Simulation summary

| compound | space group | system | method | remark | specific surface energy [J m⁻²] |
|---|---|---|---|---|---|
| V5Ir(010) | Cmmm | 6.2 Å slab | r2SCAN+SOC | - | 3.39 |
| Y2PdGe | P21/m | (100) surface, 10.8 Å film | r2SCAN+SOC | doubtful: it includes the strain energy of another functional's geometry | 0.95 |
| Ba3LaO4(100) | I4/mmm | 10.7 Å slab | SevenNet-l3i5 (machine-learned potential) | - | 0.00 |
| VPdS2(11-20) | P-6m2 | 9.2 Å slab | PBEsol | - | 1.21 |
| Ta2WMo3N4 | P4mm | (110) surface, 6.4 Å film | HSE06 | doubtful: it includes the strain energy of another functional's geometry | 2.40 |
| Hf2TiIrO8(010) | Cmm2 | 10.1 Å slab | SevenNet-0 (machine-learned potential) | - | 0.82 |
| CdGe2O5(100) | P-1 | 9.7 Å slab | LDA | doubtful: it includes the strain energy of another functional's geometry | 1.34 |
| FeAs4(010) | C2/m | 11.2 Å slab | r²SCAN | - | 0.88 |
| V2Mo(110) | I4/mmm | 10.6 Å slab | HSE06 | doubtful: it includes the strain energy of another functional's geometry | 2.77 |
| Sr2GeN2(110) | Cmce | 7.3 Å slab | PBEsol | - | 0.82 |
| BaCaCdAs2(100) | Cmc21 | 6.6 Å slab | HSE06 | - | 0.84 |
| Sc3Hf2NbN6(010) | C2/m | 9.4 Å slab | PBEsol | - | 3.09 |